First-principles data

Task: estimate the ωB97M-V//ωB97X-D3(BJ) result for the gas-phase dissociative ionization e⁻ + SiF(NCO) → Si(NCO)⁺ + F + 2 e⁻ (remark: not checked against measurements).
Answer: thermochemical threshold at 0 K 13.12 eV